Calculated properties

| formula | space group | method | result |
|---|---|---|---|
| rhombohedral ordered In$_{0.5}$Al$_{1.5}$O$_{3}$ | R-3 | DFT-LDA | hole conductivity effective mass (directional harmonic mean) 1.922 mₑ |
| CaNi2Si2 | I4/mmm | DFT (PBEsol) | out-of-plane (c-axis) ρλ product 10.88 10⁻¹⁶ Ω m² |